| Formula | Space group | Case | Theory | Remark | Result |
|---|---|---|---|---|---|
| jadeite (NaAlSi2O6) | C2/c | holes | r²SCAN + SOC | The holes are so heavy that they may hop rather than move in bands, which the calculation assumes | thermoelectric power at 900 K and a carrier density of 1e+18 cm⁻³ 890 μV/K; thermoelectric power at 900 K and a carrier density of 1e+19 cm⁻³ 691 μV/K; thermoelectric power at 900 K and a carrier density of 1e+20 cm⁻³ 493 μV/K; thermoelectric power at 900 K and a carrier density of 1e+21 cm⁻³ 296 μV/K |
| AgGaSeS | Cc | electrons in the conduction band | HSE06 + SOC | - | thermoelectric power at 900 K and a carrier density of 1e+18 cm⁻³ -404 μV/K; thermoelectric power at 900 K and a carrier density of 1e+19 cm⁻³ -215 μV/K; thermoelectric power at 900 K and a carrier density of 1e+20 cm⁻³ -76 μV/K |
| Ba(OH)I | Pnma | electrons in the conduction band | HSE06 + SOC | - | thermoelectric power at 900 K and a carrier density of 1e+18 cm⁻³ -600 μV/K; thermoelectric power at 900 K and a carrier density of 1e+19 cm⁻³ -404 μV/K; thermoelectric power at 900 K and a carrier density of 1e+20 cm⁻³ -224 μV/K; thermoelectric power at 900 K and a carrier density of 1e+21 cm⁻³ -87 μV/K |
| ordered Sr0.5Ca0.5Ga2O4 | Imm2 | electrons in the conduction band | r²SCAN + SOC | - | thermoelectric power at 900 K and a carrier density of 1e+18 cm⁻³ -509 μV/K; thermoelectric power at 900 K and a carrier density of 1e+19 cm⁻³ -313 μV/K; thermoelectric power at 900 K and a carrier density of 1e+20 cm⁻³ -136 μV/K |